Task: estimate the r2SCAN+U+rVV10 result for HgWCl<sub>4</sub> (space group P-1).
Answer: V/N 24.3 Å³ per atom

Q: What does r2SCAN meta-GGA give for YNiAl<sub>4</sub> (space group Cmcm)?
A: The V/N is 17.0 Å³ per atom.

Task: estimate the r2SCAN meta-GGA result for Sr<sub>3</sub>Pd<sub>6</sub>In<sub>2</sub> (space group Im-3m).
Answer: V/N 22.5 Å³ per atom

Task: estimate the r2SCAN meta-GGA result for CaPd<sub>3</sub>Al<sub>5</sub> (space group Cmcm).
Answer: V/N 18.3 Å³ per atom